formula; system; method; energy relative to the unstrained cell [meV/atom]; mean in-plane stress, positive in tension [N/m]
Ti4S4Te3Se; 2D sheet, under an in-plane biaxial strain of +4.8%; PET-OMAD-S (machine-learned potential); 34.49; 3.009